When TlPtSe (P2₁3, no. 198) is calculated with DFT (r2SCAN), the average volume per atom is 22.2 Å³/atom.

We ran DFT (r2SCAN) on NaPdAg (Imma, no. 74) and found that its average volume per atom is 19.2 Å³/atom.

When BaZrS₃ (I4/mcm, no. 140) is calculated with r²SCAN+rVV10, the magnetization M is 0.00 μB/atom.

We ran DFT (r2SCAN) on Y₂InAl (Fm-3m, no. 225) and found that its E_f is -0.50 eV/atom.

When SrPbI₄ (Pmc2₁, no. 26) is calculated with r²SCAN, of the electrons alone, the optical birefringence is 0.015 and the optical refractive index is 2.204.

When RbYS₂ (R-3m, no. 166) is calculated with DFT (r2SCAN), the E_f is -2.16 eV/atom.

When CsTlF₂ (R-3m, no. 166) is calculated with r²SCAN+rVV10, the average volume per atom is 23.5 Å³/atom.

When NaBiO3 (Pnma) is calculated with DFT (r2SCAN), the magnetization M is 0.00 μB/atom.

When CdIn₂Se₄ (P2/m, no. 10) is calculated with r²SCAN+rVV10, the E_f is -0.63 eV/atom.

When Ra₂Pt (P6₃mc, no. 186) is calculated with isotropic Eliashberg theory in PBEsol, the T_c (isotropic Migdal–Eliashberg) is 0.0 K.

We ran linear response in r²SCAN on SrAuSi₃ (I4mm, no. 107) and found that its electron-phonon coupling parameter λ_el-ph is 0.50.

We ran a learned potential, quasi-harmonic to first order, on a structure that the potential relaxed and DFT didn't on LiNi₂FeO₄ (I4/mmm, no. 139) and found that its direction-averaged linear CTE at room temperature (MLIP) is 10.8 ×10⁻⁶ K⁻¹, its average linear CTE (300–1000 K, MLIP) is 12.7 ×10⁻⁶ K⁻¹, its Grüneisen parameter γ at room temperature (MLIP) is 1.60, its thermal pressure coefficient αK_T at room temperature (MLIP) is 5.85 MPa/K, its lattice thermal expansion coefficient (1/a)(da/dT) at room temperature with an ML potential is 10.0 ×10⁻⁶ K⁻¹ and its MLIP-predicted axial thermal expansion coefficient α_b at room temperature is 10.0 ×10⁻⁶ K⁻¹.